First-principles data

Calculations on MoVCaO6 in #9 with r2SCAN+U yield a nearest neighbours (V–O) of 1.72 Å, a nearest neighbours (Mo–O) of 1.81 Å and a nearest neighbours (Ca–O) of 2.34 Å.

Calculations on Ni2O3H3Cl in #166 with r2SCAN+U yield an energy above hull of 0.0 meV/atom and a density of 3.59 g/cm³.

Calculations on GaMn2Ti5 in #139 with r²SCAN yield a plasma frequency of 2.35 eV, a rms Fermi velocity of 2.13 ×10⁵ m/s, a resistivity times mean free path of 22.1 ×10⁻¹⁶ Ω m², a lowest plasma frequency of 2.12 eV, a highest plasma frequency of 2.46 eV and a resistivity times mean free path along best axis of 20.0 ×10⁻¹⁶ Ω m².

With r2SCAN+rVV10, we obtain for KYTeS in R3m an energy above hull of 39 meV/atom, a cohesive energy of 4.61 eV/atom, a density of 3.99 g/cm³ and a formation energy with spin-orbit coupling of -1.893 eV/atom.

Calculations on Ga3ZnHf4 in #25 with r²SCAN yield a mean Bader basin volume (Hf) of 16.2 Å³, a mean Bader basin volume (Zn) of 19.7 Å³ and a mean Bader basin volume (Ga) of 21.0 Å³.

Calculations on Ta4SiB in #124 with r²SCAN yield a plasma frequency of 3.79 eV, a rms Fermi velocity of 4.90 ×10⁵ m/s, a resistivity times mean free path of 17.3 ×10⁻¹⁶ Ω m², a lowest plasma frequency of 2.99 eV, a highest plasma frequency of 5.02 eV and a resistivity times mean free path along best axis of 10.2 ×10⁻¹⁶ Ω m².

With r2SCAN+U, we obtain for Ca2AlTiO5 in Cc a volume of 12.4 Å³ per atom.

Calculations on Sn3Cu2Ca3 in #63 with r²SCAN yield a states at the Fermi level per eV per atom of its element (Ca 3d) of 0.27, a states at the Fermi level per eV per atom of its element (Cu 3d) of 0.11, a states at the Fermi level per eV per atom of its element (Sn 5s) of 0.021 and a states at the Fermi level per eV per atom of its element (Sn 5p) of 0.50.